| compound | space group | system | theory | theoretical energy band gap [eV] |
|---|---|---|---|---|
| AgCuSn | Cc | on the lattice of AgCuAl | DFT-HSE06 | 0.00 |
| Al7N2P5 | R3m | - | HISS | 1.50 |
| half-Heusler VCoGe | - | - | DFT-HSE06 | 1.64 |
| RbCsMgBr3Cl | Imm2 | - | vdW-DF2 | 3.57 |
| Pd₂PtSn | No. 123 | -4.5% biaxial strain in the (001) plane | DFT-PBEsol | 0.00 |
| Ca3AlGa2Si2NbO14 | C2 | +1% uniaxial strain along [100], other dimensions held | DFT-HSE06 | 5.41 |
| InBiCl₆ | No. 149 | - | HISS+SOC | 3.88 |
| Sc2InAlN4 | C2/m | -1.6% uniaxial strain along [100] | DFT-HSE06 | 2.73 |
| rhombohedral potassium metaniobate | - | +3% shear strain between [11-20] and [1-100] | r2SCANh | 3.39 |
| IrPt2Sn | P4/mmm | - | DFT-PBEsol | 0.00 |
| NbSnS2Se2 | P-6m2 | at 0.5 GPa | DFT (LDA) | 0.00 |
| AuC₂N₃ | No. 63 | - | RS-DDH | 3.46 |